Simulation summary

harmonic transition-state theory on optB88-vdW//rev-vdW-DF2 predicts that NHN(ads) → NH(ads) + N(ads) on the Ru(101̄5) surface (remark: the same calculation in rev-vdW-DF2 missed its lab check on barriers) has a decadic logarithm of the forward rate coefficient in s⁻¹ at 200 °C of 10.4, a decadic logarithm of the forward rate coefficient in s⁻¹ at 300 °C of 10.9, a decadic logarithm of the forward rate coefficient in s⁻¹ at 400 °C of 11.2 and a log10 of the reverse rate constant in s⁻¹ at 300 °C, per site at unit coverages of -0.5.

harmonic transition-state theory on rev-vdW-DF2 gives the reaction tmeda* → CH3N(CH3)CH2CHN(CH3)CH3* + H* on Ni-terminated δ-Ni2Si(100) (axes b < a < c) (tmeda: tetramethylethylenediamine) (remark: this method missed its lab check on barriers) a decadic logarithm of the forward rate coefficient in s⁻¹ at 200 °C of 2.7, a decadic logarithm of the forward rate coefficient in s⁻¹ at 300 °C of 4.7, a decadic logarithm of the forward rate coefficient in s⁻¹ at 400 °C of 6.0, a log10 of the reverse rate constant in s⁻¹ at 300 °C, per site at unit coverages of 6.3 and a log10 of the reactive uptake coefficient per gas-surface collision at T = 300 °C of 0.0.

harmonic transition-state theory on r2SCAN+rVV10//rev-vdW-DF2 gives RhCl(PF₃)₂* dissociation into RhCl(PF₃)* and PF₃* on Cl-precovered Rh(111) (6.4 Cl/nm²) (cell cross-section 1.57 nm^2) (remark: the same calculation in rev-vdW-DF2 missed its lab check on clean surfaces' barriers; the saddle has no imaginary mode on a rigid slab; the saddle is mainly another motion than the bond's breaking; the slab's lower magnetic state isn't used; may be too fast, as any rise to the separated fragments isn't counted) a decadic logarithm of the forward rate coefficient in s⁻¹ at 200 °C of -1.9, a decadic logarithm of the forward rate coefficient in s⁻¹ at 300 °C of 0.7 and a decadic logarithm of the forward rate coefficient in s⁻¹ at 400 °C of 2.6.

harmonic transition-state theory on optB88-vdW//rev-vdW-DF2 predicts that Ir(CH₂CHCH₂)(ads) → Ir(CH₂CHCH)(ads) + H(ads) on IrAl(110) with mixed Al/Ir termination (remark: the same calculation in rev-vdW-DF2 missed its lab check on barriers) has a decadic logarithm of the forward rate coefficient in s⁻¹ at 200 °C of 4.3, a decadic logarithm of the forward rate coefficient in s⁻¹ at 300 °C of 5.8, a decadic logarithm of the forward rate coefficient in s⁻¹ at 400 °C of 6.8 and a log10 of the reverse rate constant in s⁻¹ at 300 °C, per site at unit coverages of 4.9.